First-principles data

compound; symmetry; functional; result
Br₂Li₅N; Immm; LAK; calculated smallest direct gap 3.074 eV
Ni-Pt-Al compound Ni₇PtAl₄; Pm; DFT-HSE06; calculated band gap 0.00 eV
RbInBiH; R3m; DFT-r2SCAN; calculated smallest direct gap 0.231 eV
Ti-Ir compound Ti₅Ir; C2/m; PET-MAD-S 1.6 (machine-learned potential); volume 16.4 Å³ per atom